DFT results

r2SCAN meta-GGA run on SrNiZn3 intermetallic (Pm-3m) finished: volume-normalised absorption cross-section of a small spherical particle in water over 400–700 nm = 13 μm²/μm³, volume-normalised absorption cross-section of a small spherical particle in water over 700–1350 nm = 7.6 μm²/μm³
HSE06 hybrid DFT run on potassium cadmium fluoride (K5CdF8) (I-4) finished: computed band gap = 0.00 eV
HSE06 hybrid DFT run on potassium magnesium zirconium sulfide (K2MgZr2S6) (C2/m) finished: computed band gap = 2.48 eV
r2SCAN with spin–orbit coupling run on KBa2AsO (P4/mmm) finished: spin-orbit-induced spin splitting in the valence band = 0.00 meV, spin-splitting coefficient α_VB = 0.00 eV Å, spin splitting Δ_CB = 0.00 meV, k-linear conduction-band spin-splitting coefficient = 0.00 eV Å
r2SCAN meta-GGA run on La2Ru3Sn5 intermetallic (Ibam) finished: d_NN(Ru–Sn) = 2.62 angstrom, d_NN(La–Sn) = 3.23 angstrom
r2SCAN+rVV10 run on strontium palladium gold antimonide (Sr2PdAu3Sb4) (P-4m2) finished: bare intraband plasma frequency ħω_p = 3.80 eV, unscreened plasma energy (minimum over polarisation directions) = 3.24 eV, energy of the lowest-lying plasmon = 12.16 eV, solar energy absorption of an opaque layer = 46 %, T_lum (film thickness 10 nm) = 31 %, width of the hyperbolic frequency range = 0.14 eV
r2SCAN+rVV10 shifted to the HSE06 gap run on C13H14N2O5S (P-1) finished: index of refraction at 43° to the a-axis for a wavelength of 589 nm = 1.67, principal refractive index at 589 nm (axis inclined 47° to c) = 1.87, index of refraction at 589 nm along a principal axis tilted 41° from b = 2.19
r2SCAN meta-GGA run on Th2PuP3 (Immm) finished: V/N = 24.9 Å³/atom
r2SCAN meta-GGA run on titanium germanide (TiGe) (Cmcm) finished: rigidity modulus = 69.0 GPa, modulus of elasticity = 177 GPa, transverse contraction ratio = 0.28, D_calc = 6.26 g/cm³, bulk modulus = 133 GPa, universal elastic anisotropy index = 1.1; vs lab value: TiGe (orthorhombic, Pmm2): density 5.86 g/cm³
r2SCAN meta-GGA run on scandium palladium arsenide (ScPd6As) (P4/mmm) finished: plasma energy ħω_p = 3.35 eV, rms electron group velocity at E_F = 4.73 ×10⁵ m/s, product of resistivity and mean free path = 23.8 ×10⁻¹⁶ Ω m², lowest Drude plasma frequency = 3.26 eV, maximum plasma frequency = 3.51 eV, ρ × λ (best axis) = 22.6 ×10⁻¹⁶ Ω m²
r2SCAN+U run on chromium vanadium oxide (CrV2O4) (I4_1/a) finished: V/N = 10.7 Å³/atom
r2SCAN meta-GGA run on Zr3Zn4Ga2 (C2/m) finished: interband imaginary permittivity ε″ at 0.5 eV = 20, interband imaginary permittivity ε″ at 0.75 eV = 22, interband imaginary permittivity ε″ at 1 eV = 23, interband imaginary permittivity ε″ at 1.25 eV = 22, interband imaginary permittivity ε″ at 1.5 eV = 20, interband imaginary permittivity ε″ at 2 eV = 19